compound  symmetry  case  functional  remark  specific surface energy [J/m2]
tetragonal FePdAl2  No. 123  (110) surface plane, 6.2 Å thin film  SevenNet-l3i5 (machine-learned potential)  -  1.69
CaYRhGa  Amm2  (010) surface, 6.0 Å film  PBEsol  -  1.09
HgSn3SbAs  P21/m  (100) surface, 8.7 Å film  r2SCAN  -  0.26
rhombohedral BaNi2Ge  No. 166  (11-20) surface plane, 4.1 Å thin film  r2SCAN  -  1.02
SnSeTe  Pnma  (010) surface, 6.0 Å film  PBEsol  -  0.34
cubic SrSnF6  No. 225  (001) surface plane, 17.5 Å thin film  SCAN+rVV10  doubtful: it includes the strain energy of another functional's geometry  0.35
Sc2Ge2Te5  Cm  (010) surface, 11.7 Å film  PBEsol  -  0.27
rhombohedral Y2BiTe  No. 166  (11-20) surface plane, 4.4 Å thin film  PBEsol  -  0.83
hexagonal Mg4IrPtAl2  No. 187  (11-20) surface plane, 4.3 Å thin film  SG4  doubtful: it includes the strain energy of another functional's geometry  1.39
La3CoGa3Ge2  P-62m  (10-10) surface, 12.4 Å film  PBEsol  -  0.97
hexagonal Cu5In  No. 189  (10-10) surface plane, 15.9 Å thin film  r2SCAN+D3(BJ)-ATM  -  1.88
monoclinic AgTeI  No. 12  (010) surface plane, 6.3 Å thin film  PBEsol  -  0.37
monoclinic Ni5Ge  No. 12  (100) surface plane, 7.4 Å thin film  PET-OMat-S (machine-learned potential)  -  2.22
tetragonal ZrPt2Si2  No. 129  (100) surface plane, 3.9 Å thin film  PET-OMat-S (machine-learned potential)  -  1.39
orthorhombic SrMgSn  No. 62  (100) surface plane, 8.1 Å thin film  PBEsol  -  0.98
BeCdSe2  Pmc21  (010) surface, 13.9 Å film  r2SCAN  -  0.44